Q: What does r2SCAN+rVV10 with HSE06 band edges give for CdSe(10$\bar{1}$0) [P6$_3$mc] covered by InP(111)B [F$\bar{4}$3m]?
A: The barrier height for holes going from InP to CdSe is 0.55 eV and the barrier height for electrons going from CdSe to InP is 0.48 eV.

Task: estimate the r2SCAN with HSE06 band edges result for crystalline AlW on a-ZrO$_2$ (remark: a learned potential made the glass; doubtful).
Answer: p-type Schottky barrier 4.141 eV

Task: estimate the r2SCAN+rVV10 with HSE06 band edges result for NiWO$_4$(010) [P2/c] covered by BaCl$_2$(100) [Pnma].
Answer: barrier height for holes going from BaCl$_2$ to NiWO$_4$ -0.71 eV and barrier height for electrons going from NiWO$_4$ to BaCl$_2$ 1.66 eV

Task: estimate the r2SCAN+rVV10 result for the ZrO$_2$($\bar{1}$11) (baddeleyite type)/Bi(0001) interface (remark: this method failed a lab check: a work of adhesion's change between two substrates).
Answer: work of separation (WoS) 0.37 J/m^2, W$_{adh}$ (upper limit 2 × metal surface energy) 0.37 J/m^2 and wetting angle 79 degrees

Task: estimate the r2SCAN with HSE06 band edges result for the PdIn/AlN(0001) contact (remark: this method failed its lab check).
Answer: n-type Schottky barrier 2.65 eV and p-type Schottky barrier 2.95 eV

Q: What does r2SCAN+rVV10 give for the FeCo(110) [Pm$\bar{3}$m]/HfH$_2$(101) [I4/mmm] interface?
A: The work of interfacial separation is 3.36 J/m^2, the shortest film–substrate distance is 1.83 Å and the ΔΦ (FeCo relative to HfH$_2$) is 1.26 eV.

Task: estimate the r2SCAN+rVV10 result for the TiTc(100) [Pm$\bar{3}$m]/GeO$_2$(100) [P4$_2$/mnm] interface (remark: this method failed a lab check: work of separation).
Answer: work of interfacial separation 3.56 J/m^2

Task: estimate the r²SCAN result for the V/InAs(110) contact.
Answer: interface energy 0.18 J/m^2

Q: What does r2SCAN with HSE06 band edges give for crystalline HfTiN$_2$ on a-HfO$_2$ (remark: a learned potential made the glass; doubtful)?
A: The p-type Schottky barrier is 4.367 eV.

Q: What does HSE06 + spin-orbit coupling give for the InAsSb (Sb fraction 0.125)–In$_{0.1875}$Al$_{0.8125}$As$_{0.3125}$Sb$_{0.6875}$ heterointerface on GaSb(001)?
A: The barrier height for electrons going from InAs$_{0.875}$Sb$_{0.125}$ to In$_{0.1875}$Al$_{0.8125}$As$_{0.3125}$Sb$_{0.6875}$ is 1.304 eV, the barrier height for holes going from InAs$_{0.875}$Sb$_{0.125}$ to In$_{0.1875}$Al$_{0.8125}$As$_{0.3125}$Sb$_{0.6875}$ is 0.003 eV, the calculated band gap of InAs$_{0.875}$Sb$_{0.125}$ is 0.135 eV and the calculated band gap of In$_{0.1875}$Al$_{0.8125}$As$_{0.3125}$Sb$_{0.6875}$ is 1.442 eV.

Task: estimate the r2SCAN+rVV10 with dielectric-dependent hybrid r2SCAN band edges result for CdTe(110) [F$\bar{4}$3m] covered by ZnSnSb$_2$(110) [I$\bar{4}$2d] (remark: not checked against measurements).
Answer: barrier height for holes going from ZnSnSb$_2$ to CdTe 0.93 eV and barrier height for electrons going from CdTe to ZnSnSb$_2$ -0.36 eV

Task: estimate the r2SCAN with HSE06 band edges result for the ScSi/Si(110) contact, with La segregation (remark: this method failed its lab check).
Answer: n-type Schottky barrier 0.43 eV and p-type Schottky barrier 0.69 eV